Formula & System & Functional & Remark & Result \\
\hline
V_N near the SiO$_{2}$/GaN interface on the polar faces of GaN & 1.3 Å into the GaN from interface 1 (Ga-face (0001) GaN against SiO$_{2}$), site bonded to 4 Ga & HISS & one site in one model; the defect moves or rebonds away from this site; includes a wider rearrangement of the stack; the same calculation in HSE06 missed its lab check & ε(+1/0) − E$_{VBM}$, GaN 3.21 eV; ε(0/-1) − E$_{VBM}$, GaN 3.55 eV \\
Ga vacancy near the interface of Al2O3 on GaN(0001) & interface 1: Ga-polar GaN(0001) against Al$_{2}$O$_{3}$, site 0.8 Å into GaN with 3 N and 1 O neighbours & hybrid DFT (HSE06) & one site in one model; a metastable level; the defect moves or rebonds away from this site; includes a wider rearrangement of the stack; not converged with the cell's size; this method missed its lab check & ε(+2/+1) − E$_{VBM}$, GaN 1.95 eV; CTL (+2/+1) depth below the GaN CBM 1.26 eV; E$_{t}$ − E$_{v}$ (+2/+1), a-Al$_{2}$O$_{3}$ 2.37 eV; E$_{c}$ − E(+2/+1), amorphous Al$_{2}$O$_{3}$ 3.07 eV; ε(+2/-1) − E$_{VBM}$, GaN 1.67 eV \\